InCl, sheet | GGA-PBE | mean distance to the nearest neighbour: 2.853 Å | height between the outermost atoms: 3.400 Å | lattice constant a: 4.433 Å | mean distance from the Cl site to its 5 nearest neighbours: 3.116 Å
Mn$_{2}$SnMoO$_{7}$ (space group Cm), +2% biaxial (001) strain at constant perpendicular cell length | DFT-LDA | mean distance to the nearest neighbour: 1.893 Å | shortest distance from Sn to its first shell of neighbours: 1.965 Å | longest distance from Sn to its first shell of neighbours: 2.279 Å
hexagonal BaTiO3 (space group P63/mmc), -3% biaxial strain in the (0001) plane, other dimensions held | GGA-PBE | mean distance to the nearest neighbour: 2.121 Å | shortest distance from O to its first shell of neighbours: 1.934 Å | longest distance from O to its first shell of neighbours: 1.997 Å
ScN (space group Fm$\bar{3}$m), using the NbN cell parameters | GGA-PBE | mean distance to the nearest neighbour: 2.209 Å | mean distance from the Sc site to its 6 nearest neighbours: 2.209 Å
AuCu3Sn4 (space group P-6m2), +3.6% shear strain between [1-100] and [0001] | GGA-PBEsol | mean distance to the nearest neighbour: 2.588 Å | shortest distance from Au to its first shell of neighbours: 2.648 Å | longest distance from Au to its first shell of neighbours: 2.858 Å
scheelite HfGeO$_{4}$, -1.5% [100] uniaxial strain, lateral dimensions fixed | GGA-PBE | mean distance to the nearest neighbour: 1.842 Å | shortest distance from Ge to its first shell of neighbours: 1.786 Å | longest distance from Ge to its first shell of neighbours: 1.788 Å
AgSn3 (space group Pm-3m), +4.5% shear strain between [001] and [110] | GGA-PBE | mean distance to the nearest neighbour: 3.250 Å | shortest distance from Sn to its first shell of neighbours: 3.250 Å | longest distance from Sn to its first shell of neighbours: 3.355 Å
GeSiO$_{4}$ (space group P2$_{1}$), using the SnSiO$_{4}$ cell parameters | GGA-PBEsol | mean distance to the nearest neighbour: 1.669 Å | mean distance from the Ge site to its 4 nearest neighbours: 1.752 Å
InGaCl$_{2}$Br$_{2}$ (space group C2/m), +2% biaxial (100) strain at constant perpendicular cell length | rev-vdW-DF2 | mean distance to the nearest neighbour: 2.618 Å | shortest distance from In to its first shell of neighbours: 3.293 Å | longest distance from In to its first shell of neighbours: 3.776 Å
MoSeTe, nanosheet, ε$_{yy}$ = +1.5%, other strain components zero, y in-plane and ⊥ shortest lattice vector | GGA-PBE | mean distance to the nearest neighbour: 2.616 Å | height between the outermost atoms: 3.464 Å | shortest distance from Mo to its first shell of neighbours: 2.562 Å | longest distance from Mo to its first shell of neighbours: 2.734 Å
InAl$_{2}$GaO$_{6}$ (space group R3), +3% biaxial (0001) strain at constant perpendicular cell length | GGA-PBE | mean distance to the nearest neighbour: 1.967 Å | shortest distance from O to its first shell of neighbours: 1.928 Å | longest distance from O to its first shell of neighbours: 2.139 Å
BiSbTe$_{3}$, nanosheet, biaxial strain ε$_{∥}$ = +4.5% | GGA-PBEsol | mean distance to the nearest neighbour: 3.077 Å | height between the outermost atoms: 7.076 Å | shortest distance from Te to its first shell of neighbours: 3.028 Å | longest distance from Te to its first shell of neighbours: 3.250 Å